* Be2 Ca1 H8 Mg1 (P-3): r2SCAN electrons per atom (filled shells, H 1s) 1.3, band centre from the valence band top (filled shells, H 1s) -2.35 eV
* Se4 Si1 Tl4 (C2/c): r2SCAN+rVV10 computed band gap 1.52 eV [experiment: Se4 Si1 Tl4 (phase not stated): band gap 1.7 eV]
* F6 Fr2 Gd1 Tl1 (Fm-3m), 155Gd Mössbauer spectroscopy: r2SCAN isomer shift against a source in SmPd3 (Gd) 0.53 mm/s, quadrupole coupling (Gd) 0.00 mm/s
* Na7Ga2P5 (P21/m): r2SCAN hole mass (at 10° from the normal to the bc plane) 0.61 m_e, hole mass (along b) 1.1 m_e, hole mass (at 10° from c) 6.7 m_e
* Al2 C1 N1 Y6 (Fm-3m): r2SCAN mean Bader basin volume (Y) 17.4 Å³, mean Bader basin volume (Al) 42.8 Å³, mean Bader basin volume (C) 18.9 Å³, mean Bader basin volume (N) 16.0 Å³
* Ag5 Cu1 F8 (I-4): r2SCAN shear modulus 13.5 GPa, Young's modulus 38.0 GPa, Poisson ratio 0.40, density 6.85 g/cm³, hydrostatic bulk modulus 62.8 GPa, universal anisotropy index 2.7
* Cu1 La1 Pt2 Ti1 (I-4m2): r2SCAN formation energy -0.81 eV per atom
* Co2 Ti1 Zn1 (Fm-3m): r2SCAN shear modulus 86.8 GPa, Young's modulus 218 GPa, Poisson ratio 0.25, density 7.86 g/cm³, hydrostatic bulk modulus 147 GPa, universal anisotropy index 0.49
* O12 Rb2 Sb3 U1 (R-3m): r2SCAN states at the Fermi level 0.36 per eV per atom
* Ca5Au2Ge (I4/mcm): r2SCAN computed band gap with spin-orbit coupling 0.00 eV
* Ag1 Pd2 Si4 (R-3m): r2SCAN mean Bader charge (Pd) -1.13 e, mean Bader charge (Ag) -0.02 e, mean Bader charge (Si) 0.57 e
* Y3TaN4 (Cmmm): r2SCAN interband ε2 (3 eV) 2.7, interband ε2 (5 eV) 3.8
* Sr2NiIrO6 (P21/c): r2SCAN+U formation energy -2.01 eV per atom
* In1 Sc1 Te2 (R-3m): r2SCAN+rVV10 bulk modulus 37 GPa
* YAu5 (F-43m): r2SCAN computed band gap with spin-orbit coupling 0.00 eV
* Ba1 Ga4 In2 (Immm): r2SCAN states at the Fermi level 0.37 per eV per atom